Simulation summary

- Co2Ir in #8, (2 0 1) face: r2SCAN+rVV10 surface energy 2.85 J/m²
- CsNbB2O6 in Pmn21: r2SCAN electronic permittivity by r2SCAN 3.25
- Ca3Zr2O7 in #63, (0 0 1) face: r2SCAN+rVV10 ionization potential 6.43 eV
- LaY3O6 in #206, Mg in an interstitial position: the study of a defect (r2SCAN, against HSE06's band edges, with one trapped carrier's self-interaction removed) defect's formation energy in mid-gap, under the growth that favours it -1.27 eV, interstitial's formation energy in mid-gap, from its element -1.34 eV
- CaSiH in #166: r2SCAN net magnetic moment 0.00 μB per atom
- Be2Pb2AsP3 in #5: r2SCAN net magnetic moment 0.00 μB per atom
- RbCO in #139: r2SCAN volume 18.5 Å³ per atom
- Er2PdAl3 in #194: r2SCAN (remark: 4f moments left out) net magnetic moment 0.00 μB per atom
- Sc7SbS5 in #63: r2SCAN net magnetic moment 0.00 μB per atom
- Ni5B2 in #15, (3 0 -1) face, non-spin-polarized: RPBE work function 4.73 eV
- CsC2N3 in Pbcm: HSE06 computed least direct gap 5.60 eV, computed band gap with spin-orbit coupling 5.54 eV
- La4Cu3Si in #6: r2SCAN shear modulus 13 GPa, Young's modulus 37 GPa
- Bi2FeO6 in #150, (10-10) face: r2SCAN+U+rVV10 surface energy 0.96 J/m²
- Ta3Zn3N in #227: r2SCAN volume 13.8 Å³ per atom
- pyrochlore La2Hf2O7 in #227, Li in an interstitial position: the study of a defect (r2SCAN, against HSE06's band edges) defect's formation energy in mid-gap, under the growth that favours it -0.76 eV, interstitial's formation energy in mid-gap, from its element -0.83 eV
- BaZnAsF in #129: DD-RSH-CAM with spin-orbit coupling computed band gap 1.34 eV